Calculations on orthorhombic barium lanthanum gallium telluride Ba2LaGaTe5 (Cmc21, orthorhombic) with r²SCAN+rVV10 yield an average electron effective mass of 0.24 m0. Calculations on Rb2KUO4 (C2/m) with r²SCAN+U yield an E_above_hull of 0.0 meV per atom and a ρ_calc of 5.72 g/cm3. Calculations on MgV2O2F6 (P1) with r²SCAN+U yield a principal EFG component Vzz at the Mg site of 0.63 ×10²¹ V/m², an EFG asymmetry (Mg) of 0.36, an absolute value of the nuclear quadrupole coupling constant of magnesium of 3.02 MHz and a position of the highest-frequency peak in the magnesium NQR spectrum of 0.884 MHz. Calculations on orthorhombic Sc4GeS2 (Cmcm, orthorhombic) with r²SCAN yield an electron occupation of the 3p subshell per sulfur atom of 4.7 and an occupied S 3p band center relative to the Fermi level of -5.47 eV. Calculations on orthorhombic Ti-Cu-Al compound Ti6CuAl5 (Cmmm, orthorhombic) with r²SCAN yield a d ln M/d ln V of 0.98 and a bulk modulus of 117 GPa. Calculations on orthorhombic Rh3BaGeB (Cmcm, orthorhombic) with r²SCAN yield a plasma frequency of 2.03 eV, a Fermi velocity vF (rms) of 2.92 ×10⁵ m/s, a ρ0λ product of 38.8 ×10⁻¹⁶ Ω m², a smallest principal plasma frequency of 1.71 eV, a maximum plasma frequency of 2.23 eV and a product of resistivity and electron mean free path along the most favourable axis of 34.6 ×10⁻¹⁶ Ω m². Calculations on SrGa2AlGe (Imm2) with r²SCAN yield a closest Ga–Ge contact distance of 2.57 Å, a distance between nearest gallium atoms of 2.58 Å, a closest Al–Ge contact distance of 2.62 Å and a closest Sr–Ga contact distance of 3.39 Å. With r²SCAN+rVV10, we obtain for C5H6OS (P212121) an average electron effective mass of 3.10 m0. Calculations on rhombohedral Hf2GeAs (R-3m, rhombohedral) with r²SCAN yield an electronic density of states N(EF) with SO coupling of 0.39 per eV per atom. With r²SCAN+rVV10, we obtain for orthorhombic rubidium gallium iodide RbGa3I4 (Cmmm, orthorhombic) a volume per atom of 38.1 Å^3/atom. With r²SCAN, we obtain for L21 AlHfNi2 a G of 49.9 GPa, a Young's modulus of 137 GPa, a Poisson ratio (ν) of 0.37, a ρ_calc of 9.72 g/cm3, a bulk modulus of 174 GPa and a universal anisotropic index of 0.00. Calculations on tetragonal Sc-Rh-Sn compound Sc2RhSn (P4/mmm, tetragonal) with r²SCAN yield a mean atoms-in-molecules (AIM) charge on Sc of 1.47 e, a mean atoms-in-molecules (AIM) charge on Rh of -1.78 e and a mean atoms-in-molecules (AIM) charge on Sn of -1.16 e. Calculations on orthorhombic yttrium iridium silicide Y3Ir2Si2 (Cmcm, orthorhombic) with r²SCAN yield an average Bader volume of Y of 15.6 Å3, an average Bader volume of Ir of 29.1 Å3 and an average Bader volume of Si of 17.3 Å3. Calculations on tetragonal europium dysprosium niobium oxide Eu2DyNbO6 (I4/m, tetragonal) with r²SCAN shifted to the HSE06 gap (remark: 4f levels left out) yield a calculated blueshift of the absorption onset from the bandgap of 0.00 eV, a direct absorption onset at α = 10 μm⁻¹ of 1.96 eV, a direct absorption coefficient at 589 nm of 14 per μm and a photovoltaic efficiency limit of a 0.5 μm film from direct optical transitions of 26.2 %. Calculations on orthorhombic hafnium tantalum silicide HfTa2Si (Cmcm, orthorhombic) with r²SCAN yield a volume per atom of 17.9 Å^3/atom. Calculations on tetragonal Cs-Na-Au compound CsNaAu (I4/mmm, tetragonal) with r²SCAN yield a principal EFG component Vzz at the Cs site of -3.59 ×10²¹ V/m², an EFG asymmetry (Cs) of 0.00, an absolute value of the nuclear quadrupole coupling constant of cesium of 0.298 MHz, a position of the highest-frequency peak in the cesium NQR spectrum of 0.064 MHz, a principal EFG component Vzz at the Na site of -1.48 ×10²¹ V/m² and an EFG asymmetry (Na) of 0.17. Calculations on C16H14N4O2 (P-1) with r²SCAN+rVV10 yield a density of states effective mass for electrons of 11 m0, a NC (300 K) of 9.2e+20 cm^-3, an energy offset of the second conduction band from the first of 0.12 eV, an effective hole mass of 29 m0, a valence band DOS mass of 13 m0 and an effective DOS Nv (T = 300 K) of 1.2e+21 cm^-3. Calculations on hexagonal AuV4GeN2 (P-6m2, hexagonal) with r²SCAN yield a calculated bandgap of 0.00 eV. Calculations on rhombohedral Ti-Rh-Cu compound Ti3Rh4Cu (R-3m, rhombohedral) with r²SCAN (remark: elastically unstable) yield an elastic tensor component C11 of 295 GPa, an elastic tensor component C12 of 193 GPa, an elastic tensor component C13 of 151 GPa, an elastic tensor component C33 of 319 GPa, an elastic tensor component C44 of 22.4 GPa and an elastic tensor component C14 of -45.0 GPa. With r²SCAN, we obtain for trigonal actinium palladium iridium oxide AcPdIrO6 (P-31c, trigonal) a volume per atom of 14.2 Å^3/atom. Calculations on orthorhombic AlCaPO (Pmc21, orthorhombic) with r²SCAN yield a mh* (∥ c) of 0.55 m0, an a-axis hole mass mh,a of 2.4 m0 and a hole effective mass along b of 3.0 m0. With HSE, we obtain for orthorhombic AgRbIBr6 (Imm2, orthorhombic) a max abs(m) in Ag atomic spheres of 0.29 μ_B and a max abs(m) in Br atomic spheres of 0.18 μ_B. Calculations on rhombohedral protactinium tin chloride PaSnCl6 (R-3, rhombohedral) with r²SCAN+rVV10 yield an E_above_hull of 40 meV per atom, an atomization energy per atom of 4.13 eV per atom, a ρ_calc of 3.94 g/cm3 and a ΔHf (incl. SOC) of -1.845 eV per atom. With r²SCAN, we obtain for orthorhombic Sr-Rh-Ag compound Sr8Rh3Ag2 (Cmmm, orthorhombic) a plasma frequency of 1.86 eV, a Fermi velocity vF (rms) of 3.30 ×10⁵ m/s, a ρ0λ product of 50.2 ×10⁻¹⁶ Ω m², a smallest principal plasma frequency of 1.64 eV, a maximum plasma frequency of 2.03 eV and a product of resistivity and electron mean free path along the most favourable axis of 43.0 ×10⁻¹⁶ Ω m².